## N2O adsorbate on the clean (111) surface of copper, coverage 1.14 per nm², reacted: split into N2 (on Cu) and O (on Cu), 1 N-O bond opened
vdW-DF2 results
remark: the same calculation in r2SCAN+rVV10 missed its lab check; other products may be lower
reactive chemisorption energy, gas-phase reference (negative = exothermic): -2.57 eV

## gas-phase dissociative electron attachment e⁻ + GaMe2(StBu) → GaMe2⁻ + StBu
ωB97M-V//ωB97X-D3(BJ) results
remark: not checked against measurements
0 K thermochemical limit for the reaction: 2.63 eV

## gas-phase protolysis Mo(N(CH3)2)4 + CH3OH → Mo(N(CH3)2)3(CH3O) + HN(CH3)2
transition-state theory with Eckart tunneling on ωB97M-V//ωB97X-D3(BJ) results
remark: this method missed its lab check on rates
log10 of the reaction efficiency k/k_coll at 100 °C in the high-pressure limit: -6.8
log10 of the reaction efficiency k/k_coll at 200 °C in the high-pressure limit: -6.5
log10 of the reaction efficiency k/k_coll at 300 °C in the high-pressure limit: -6.3
log10 of the reaction efficiency k/k_coll at 400 °C in the high-pressure limit: -6.0

## a-InGaZnO (In:Ga:Zn = 4:2:3), 12 O atoms (those within 4 Å of the defect) at an O vacancy (charge 0; the missing O was bonded to 1 In, 1 Ga and 2 Zn; nearest metals Ga at 1.7 Å, Zn at 1.9 Å, Zn at 2.0 Å, In at 2.9 Å and Ga at 3.2 Å)
r2SCAN results
remark: not checked against measurements; a learned potential made the glass
mean initial-state chemical shift in O 1s binding energy with respect to the same sites in the defect-free host: -0.01 eV

## one Mo atom on free-standing intact monolayer h-BN under 4% biaxial tension, relaxed adsorbed position, 72 atoms per periodic cell of the sheet
HSE06+rVV10 on r2SCAN+rVV10 geometries results
absolute HOMO level on the vacuum scale, atom side: -4.41 eV
energy of the lowest unoccupied state referenced to the atom-side vacuum level: -1.80 eV

## HZO (Pc), v_O, polar orthorhombic phase, Hf and Zr in alternate (001) planes, charge -2, on the O site with 2 Hf at 2.13 to 2.25 Å and 2 Zr at 2.13 to 2.26 Å, atom: Zr with 6 O at 2.09 to 2.51 Å, 2.0 Å from the defect
r2SCAN ΔSCF results
remark: such values missed their lab check, which had only other elements
initial-state contribution to the Zr 3d core-level shift relative to the perfect crystal: -1.67 eV

## SiH(NMe2)3 adsorbed on bare Ti(0001), coverage 0.84 per nm², reacted: split into SiC6H17N3 (on Ti) and 2 × H (on Ti), 1 Si-H and 1 C-H bonds opened
r2SCAN+rVV10 results
remark: this method missed its lab check; the slab's magnetism is unchecked; the slab's magnetism is probably much exaggerated; other products may be lower
reactive chemisorption energy, gas-phase reference (negative = exothermic): -4.00 eV

## gas-phase protolysis WOCl4 + (CH3)3CNH2 → WO((CH3)3CNH)Cl3 + HCl
ωB97X-D3(BJ) results
W-N distance (new bond, first product): 1.89 Å
MBO(W–N) for the new bond in the first product: 1.36
Hirshfeld atomic charge of tungsten in product 1: 0.68 e
interatomic distance R(H-Cl) of the newly created bond in the second product: 1.28 Å
MBO of the newly formed H–Cl bond in product 2: 0.99

## formation of Si(OH)2(CH3)(OS(O)2(OH)) and SiH3(OH) from Si(OH)2(CH3)(OSiH3) and H2SO4 in water, un-ionized molecules at 1 M in pure water, without explicit solvation
ωB97M-V/SMD//B3LYP-D4 results
remark: checked against only a few measurements
ΔG_rxn at 25 °C: 9.0 kJ/mol
electronic reaction energy ΔE: 5.0 kJ/mol

## a-In-Zn-O (cation ratio In:Zn = 1:1), O atom (bonded to 4 In; 3.09 Å from the defect) at interstitial H (charge +1; as a hydroxyl; nearest metals In at 2.6 Å, Zn at 2.6 Å, In at 2.7 Å, In at 2.9 Å and In at 3.0 Å)
LAK on r2SCAN geometries results
remark: such values missed their lab check; a learned potential made the glass; includes a lasting rearrangement of the glass
C_Q(¹⁷O): -2.33 MHz

## wurtzite GaN alloyed with Ca and Nb at 33.3% and 16.7% of the cation sites, respectively, zero stress, single Ga24Ca16Nb8N48 SQS, monodomain state
r2SCAN+rVV10 results
remark: not checked against measurements; functionals disagree widely
33 component of the piezoelectric stress tensor e: 1.24 C/m2

## alpha-quartz silica (P3_221), v_Si, charge -3, spin 1/2, about C1 symmetry, nucleus: Si with 4 O at 1.61 to 1.64 Å, 1.61 Å from the atom with the most spin
r2SCAN on HSE06 geometries results
remark: HSE06, which gave the structure, may spread the hole too far
integrated spin magnetization in the atom's Voronoi volume: 0.001 electrons

## a-InGaZnO (In:Ga:Zn = 1:2:1), In atom (neighbours O at 2.09, 2.18, 2.20, 2.22 and 2.23 Å; nearest metal Ga at 3.26 Å; 2.3 Å from the defect) at an O vacancy (charge +1; the missing O was bonded to 2 In and 1 Ga; nearest metals Ga at 1.9 Å, In at 2.2 Å, In at 2.3 Å, Zn at 2.9 Å and In at 3.7 Å)
r2SCAN results
remark: a learned potential made the glass; this form is never the stable one in HSE06
s-orbital spin population in the atom's PAW sphere: 0.006 electrons
p-projected spin density integrated over the atomic PAW sphere: 0.006 electrons
nd↑ − nd↓ in the atom's PAW sphere: 0.004 electrons

## a-InGaZnO (In:Ga:Zn = 1:1:4), In atom (neighbours O at 2.10, 2.11, 2.16, 2.24 and 2.25 Å; nearest metal Zn at 3.12 Å; 4.42 Å from the defect) at an O vacancy (charge +1; the missing O was bonded to 2 Ga and 2 Zn; nearest metals Ga at 1.8 Å, Ga at 1.9 Å, Zn at 2.5 Å, Zn at 2.7 Å and Zn at 3.3 Å)
LAK on r2SCAN geometries results
remark: not checked against measurements; a learned potential made the glass; it may ionize in a larger cell; the isotropic part lacks core polarization; this form is never the stable one in HSE06
isotropic hyperfine parameter a for In-115: 288 MHz
¹¹⁵In hyperfine coupling tensor principal component (smallest in magnitude): 282 MHz
second-strongest principal hyperfine coupling to the indium-115 nucleus: 282 MHz
¹¹⁵In HFCC (largest-magnitude principal component): 302 MHz

## unsupported (100) nanosheet comprising 8 cationic layers of t-HfO2 (P42/nmc), Miller indices referred to a 3.6 × 3.6 × 5.2 Å cell, 3 HF adsorbed per 37 Å² surface cell on each side
r2SCAN+rVV10 results
remark: not checked against measurements; it may have no barrier to the lower form; only metastable
(d_1,2 − d_bulk)/d_bulk for cation planes numbered from the surface (mean over both sides of the slab): -6.0 %
(d_2,3 − d_bulk)/d_bulk for cation planes numbered from the surface (mean over both sides of the slab): 3.5 %
(d_3,4 − d_bulk)/d_bulk for cation planes numbered from the surface (mean over both sides of the slab): -0.7 %
(d_4,5 − d_bulk)/d_bulk for cation planes numbered from the surface (mean over both sides of the slab): 0.4 %

## Sc–N bond scission in Sc(OH)2(H2O)-NHSc(OH)2(H2O), a molecular model of ScN, via acidic hydrolysis with H3O⁺ in water, hydrolysis reaction, 3 additional explicit waters, etchant concentration 1 mol/L
PBE0-D3(BJ)/SMD//B3LYP-D4 results
remark: this method missed its lab check; the change with temperature is unreliable; the metal has fewer neighbors than in many solids, so may react far more easily than its film; the metal may hold too few waters; ωB97M-V's barriers on metals are below measured ones; forms with a further bridge, which can be much lower, were left out
log10 of the pseudo-first-order Eyring rate constant per bond in s⁻¹ at 80 °C and 1 mol/L etchant: 4.9
log10 of the pseudo-first-order Eyring rate constant per bond in s⁻¹ at 160 °C and 1 mol/L etchant: 6.1